First-principles data

Compound	Space group	Functional	Result
BaCaPd10	Pmmm, No. 47	DFT (r2SCAN)	(ρλ)_max (worst transport axis) 15.4 ×10⁻¹⁶ Ω m²
SrCaRh2Si2	P4mm	DFT (r2SCAN)	(ρλ)_max (worst transport axis) 21.6 ×10⁻¹⁶ Ω m²
Ca4Pt3Ag	Pmm2, No. 25	DFT (r2SCAN)	(ρλ)_max (worst transport axis) 39.2 ×10⁻¹⁶ Ω m²
Pt2Au7	P-62m, No. 189	DFT (r2SCAN)	(ρλ)_max (worst transport axis) 12.7 ×10⁻¹⁶ Ω m²
TiMo3As4	Pm, No. 6	DFT (r2SCAN)	(ρλ)_max (worst transport axis) 27.6 ×10⁻¹⁶ Ω m²
YCo2Si4	Pnma, No. 62	DFT (r2SCAN)	(ρλ)_max (worst transport axis) 84.1 ×10⁻¹⁶ Ω m²
LaCuPb	P63/mmc, No. 194	DFT (r2SCAN)	(ρλ)_max (worst transport axis) 123 ×10⁻¹⁶ Ω m²
BaPdScSe3	P21/m, No. 11	r2SCAN+rVV10	(ρλ)_max (worst transport axis) 125 ×10⁻¹⁶ Ω m²
Pd4Au3Sn	I4/mmm, No. 139	DFT (r2SCAN)	(ρλ)_max (worst transport axis) 13.3 ×10⁻¹⁶ Ω m²
Ca2Ir12Si7	P-6	DFT (r2SCAN)	(ρλ)_max (worst transport axis) 125 ×10⁻¹⁶ Ω m²
Ni4Pt5	I4/mmm	DFT (r2SCAN)	(ρλ)_max (worst transport axis) 7.26 ×10⁻¹⁶ Ω m²; spin polarization P of the electric current 31 %
Eu2PdSi3	P6/mmm, No. 191	DFT (r2SCAN)	(ρλ)_max (worst transport axis) 34.3 ×10⁻¹⁶ Ω m²; spin polarization P of the electric current -14 %
Y4GeSe3	Cmmm, No. 65	DFT (r2SCAN)	(ρλ)_max (worst transport axis) 19.7 ×10⁻¹⁶ Ω m²
KZrS2	R-3m, No. 166	DFT (r2SCAN)	(ρλ)_max (worst transport axis) 222 ×10⁻¹⁶ Ω m²
Zr5Zn2Sb	I4/mcm	DFT (r2SCAN)	(ρλ)_max (worst transport axis) 32.3 ×10⁻¹⁶ Ω m²; spin polarization P of the electric current 26 %
Y7Ga3N2	Cmmm, No. 65	DFT (r2SCAN)	(ρλ)_max (worst transport axis) 45.7 ×10⁻¹⁶ Ω m²